[harmonic transition-state theory on RPBE//rev-vdW-DF2] reaction Si(CH3)2(N(C(CH3)(NCH3))(CH3))* → Me-amd* + Si(CH3)2* on Ir(111), Me-amd: N,N'-dimethylacetamidinate: log10 of the forward rate coefficient in s⁻¹ at 200 °C = 10.1, log10 of the forward rate coefficient in s⁻¹ at 300 °C = 10.6, log10 of the forward rate coefficient in s⁻¹ at 400 °C = 11.0, log10 of the reverse rate constant in s⁻¹ at 300 °C, per site at unit coverages = 1.9
[PBEsol on HSE06 geometries] beta-Si3N4, Si on the N site paired with H at an interstitial site, charge -1, spin 1/2, on the N site with 3 Si at a mean 1.74 Å, about C1 symmetry, nucleus: H with 1 Si at 1.57 Å, part of the defect, 1.57 Å from the atom with the most spin (remark: this charge is never the stable one): ¹H Fermi contact coupling = 312 MHz, ¹H anisotropic hyperfine constant b (A∥ = a + 2b) = 1.40 MHz, net unpaired spin inside the atomic Voronoi polyhedron = 0.202 electrons